Calculated properties

Ga$_{4}$BSb$_{5}$ [I$\bar{4}$m2] by DFT-PBEsol => lowest optical phonon at the zone centre (negative if imaginary) 42.19 cm⁻¹
NiPtRhW [I$\bar{4}$m2] by PET-OMat-S (machine-learned potential) => lowest optical phonon at the zone centre (negative if imaginary) 123.0 cm⁻¹
AlGaInN$_{3}$ [P3m1], (11$\bar{2}$0) plane strained biaxially by -3% by DFT-r2SCAN => lowest optical phonon at the zone centre (negative if imaginary) 89.35 cm⁻¹, mean lattice thermal conductivity at 300 K 70.40 W/(m K), lattice thermal conductivity across the c axis at 300 K 85.66 W/(m K), lattice thermal conductivity along the c axis at 300 K 39.87 W/(m K), mean lattice thermal conductivity at 300 K with a single isotope of each element 72.41 W/(m K)
GaCu$_{3}$Ba$_{2}$ [Pmm2] by MACE-MPA-0 (machine-learned potential) => lowest optical phonon at the zone centre (negative if imaginary) 54.19 cm⁻¹
nickel germanide [P2$_{1}$3] by PET-OMAD-S (machine-learned potential) => lowest optical phonon at the zone centre (negative if imaginary) 86.94 cm⁻¹
GaHgSSe [R3m] by r2SCAN+D3(BJ) => lowest optical phonon at the zone centre (negative if imaginary) 10.70 cm⁻¹
TiWCoCu [Pmmm], +2% uniaxial strain along [001] by DFT-r2SCAN => lowest optical phonon at the zone centre (negative if imaginary) 136.5 cm⁻¹
ZnAgCl$_{3}$ [Cmc2$_{1}$] by PET-MAD-S 1.6+D3(BJ) (machine-learned potential) => lowest optical phonon at the zone centre (negative if imaginary) 16.41 cm⁻¹
ZrLi$_{2}$Na$_{2}$O$_{4}$ [C2/m] by DFT-PBEsol => lowest optical phonon at the zone centre (negative if imaginary) 146.7 cm⁻¹, mean electronic relative permittivity 3.312, mean lattice thermal conductivity at 300 K 8.132 W/(m K), mean lattice thermal conductivity at 300 K with a single isotope of each element 8.191 W/(m K), long-wavelength refractive index (mean over directions) 1.820
AuSb [Cmcm] by PET-OMAD-S (machine-learned potential) (remark: doubtful: it relaxed to a cell whose proportions differ from the given one's by over 8%) => lowest optical phonon at the zone centre (negative if imaginary) 65.55 cm⁻¹
In4Ga3P3As4 [R3m], +1.5% uniaxial strain along [0001] by DFT-r2SCAN => lowest optical phonon at the zone centre (negative if imaginary) 30.77 cm⁻¹
CdPb$_{2}$S$_{3}$ [Immm], (001) plane strained biaxially by +3% by DFT-PBEsol => lowest optical phonon at the zone centre (negative if imaginary) -76.62 cm⁻¹
Zn$_{2}$AgCuRb$_{2}$Se$_{4}$ [C2/m], -2.4% [100] uniaxial strain by DFT-PBEsol => lowest optical phonon at the zone centre (negative if imaginary) 16.24 cm⁻¹, mean electronic relative permittivity 5.880, long-wavelength refractive index (mean over directions) 2.425
Cu$_{3}$Ba$_{2}$S$_{5}$ [Cmmm] by PET-MAD-S 1.6 (machine-learned potential) => lowest optical phonon at the zone centre (negative if imaginary) 35.69 cm⁻¹
Al$_{2}$Ti$_{5}$ [C2/m] by PET-OMAD-S (machine-learned potential) => lowest optical phonon at the zone centre (negative if imaginary) 157.4 cm⁻¹
Mo$_{3}$Ti$_{3}$Ge$_{2}$Si [P$\bar{6}$2m], +1% [0001] uniaxial strain by PET-MAD-S 1.6 (machine-learned potential) => lowest optical phonon at the zone centre (negative if imaginary) 115.7 cm⁻¹
Sr$_{2}$TeBr$_{2}$ [R$\bar{3}$m], +2.25% [0001] uniaxial strain by rVV10 => lowest optical phonon at the zone centre (negative if imaginary) 52.92 cm⁻¹
AlIn$_{3}$PAs$_{3}$ [R3m], -3% [1$\bar{1}$00] uniaxial strain by MACE-MPA-0 (machine-learned potential) => lowest optical phonon at the zone centre (negative if imaginary) 36.19 cm⁻¹
Ga$_{2}$In$_{2}$PAs$_{3}$ [P3m1] by PBEsol+D3(BJ) => lowest optical phonon at the zone centre (negative if imaginary) 36.27 cm⁻¹
moissanite-6H (silicon carbide), (11$\bar{2}$0) plane strained biaxially by +2% by DFT-r2SCAN => lowest optical phonon at the zone centre (negative if imaginary) 144.3 cm⁻¹, mean electronic relative permittivity 6.714, long-wavelength refractive index (mean over directions) 2.591 [observed: unstrained SiC (6H, P63mc): electronic permittivity 6.52; unstrained SiC (α, 6H, P63mc): refractive index 2.67]
wurtzite CdO [P63mc], +2% uniaxial strain along [1-100] by MACE-MPA-0 (machine-learned potential) => lowest optical phonon at the zone centre (negative if imaginary) 56.58 cm⁻¹
MgNa$_{2}$SiS$_{4}$ [I$\bar{4}$2m] by DFT-HSE06 => lowest optical phonon at the zone centre (negative if imaginary) 68.96 cm⁻¹
AlIn$_{4}$PSb$_{4}$ [R3m] by DFT-PBEsol => lowest optical phonon at the zone centre (negative if imaginary) 26.49 cm⁻¹
MgLiCsTe$_{2}$ [C2/m] by DFT-r2SCAN => lowest optical phonon at the zone centre (negative if imaginary) 35.23 cm⁻¹